First-principles data

- GaNiV in P63/mmc: HSE03 theoretical energy gap 0.00 eV
- I5In4Rb in I4/m, (110) surface, 7.7 Å film: PBEsol theoretical energy gap 2.26 eV
- HgPbSSe in P2/m: HSE06 theoretical energy gap 1.99 eV
- CsF2 in I4/mmm, (001) surface, 17.8 Å film: vdW-DF3-opt1 theoretical energy gap 0.00 eV
- PbSnTe2 in Amm2, sheet, 2 layers: HSE06@PBE theoretical energy gap 0.86 eV
- Tl6Cd2BiSb in Pm: r2SCAN theoretical energy gap 0.00 eV
- AgMnBr3 in C2/m: HISS theoretical energy gap 3.89 eV
- Cu2Se3Te in Cc, (010) surface, 17.1 Å film: HSE12 theoretical energy gap 1.09 eV
- ThCr2Si2-type As2Rh2Sr, (101) surface, 7.6 Å film: HSE06 theoretical energy gap 0.00 eV
- Ca3Mg4Y2 in P-3m1, (10-11) surface, 12.9 Å film: HISS theoretical energy gap 0.00 eV
- N3Y4 in I4/mmm, (100) surface, 4.9 Å film: HSEsol theoretical energy gap 0.00 eV
- Ba3Ga2, (110) film, about 12 Å thick, with Sr for the outermost Ba: HSE06 theoretical energy gap 0.00 eV
- Ag2BaSb2 in P4/nmm, (110) surface, 9.5 Å film: HSE06 theoretical energy gap 0.00 eV
- MoV6, (100) film, about 9 Å thick ({332} on the underlying cubic axes): HSE06 theoretical energy gap 0.00 eV
- B4P3As in P3m1, (11-20) surface, 8.1 Å film: HSE06 theoretical energy gap 1.77 eV
- Ga2S5Se3Zr4 in Cm: MS1 theoretical energy gap 0.00 eV